DFT results

Crystal & Space group & System & Functional & Remark & Magnetic moment per atom [μB/atom] \\
\hline
NbTiVS₆ & Cm & -2.25% [010] uniaxial strain & r2SCAN+D3(BJ) & - & 0.22 \\
TiCo2P2 & I4/mmm & - & PBEsol & - & 0.16 \\
TaRhCo4 & F-43m & - & optB88-vdW & - & 0.90 \\
CdMn3Se2Te2 & R3m & at 2 GPa & r²SCAN & not the ground state & 1.88 \\
SnScGd & I4/mmm & - & PBEsol & - & 2.59 \\
VPtS4 & P2/m & on the lattice of NbPtS4 & rev-vdW-DF2 & - & 0.17 \\
V₅Ba₅O₁₄ & P3̄m1 & - & HSE06 & - & 0.29 \\
V₂ErRb₃O₈ & P3̄m1 & under biaxial strain of -1.2% in the (112̄0) plane & TM & not the ground state & 0.21 \\